Crystal  Space group  Case  Functional  N(E) within ~0.4 eV of EF [states/eV per atom]
La5GaSe4  I4/m  -  r²SCAN  0.437
Pt4SSe2Te5  P3m1  neutral point defect Va_{Se} (site 2 of 2), 36-atom cell  HSE12s  0.316
Ti3Pt2Si3  Cmcm  Nb substituting for Ti (15-fold site), 1 in 18  r2SCAN+SOC  0.538
SrAgZn2In  C2  point defect Li_{Ag}, 1 in 5  HSE  0.441